Calculated properties

compound  symmetry  system  theory  remark  work function [eV]
MoTa4  I4/mmm, #139  (1 0 1)-oriented surface, thickness t = 9.5 Å  r²SCAN+SOC  -  3.70
NiPd4Mg5  P4/mmm, #123  (1 1 0)-oriented surface, thickness t = 8.5 Å  r2SCAN meta-GGA  -  4.00
Fe2WV  P4/mmm, #123  (1 1 0)-oriented surface, thickness t = 3.9 Å  PBEsol+SOC  doubtful  4.30
Rh2BaB2  I4/mmm, #139  (1 0 1)-oriented surface, thickness t = 7.3 Å  rMS-RPBEl  -  3.66
ZrTe3  -  two-dimensional structure  EV93  doubtful  4.40
LaY2In  I-4m2  (100) surface, 9.5 Å film  r²SCAN+SOC  -  3.06
FeZrSb  P6_3mc, #186  (11-20)-oriented surface, thickness t = 8.6 Å  MS0  doubtful  4.17
Y2Pd2Au  P4/mbm  (100) surface, 3.7 Å film  r2SCAN meta-GGA  -  3.71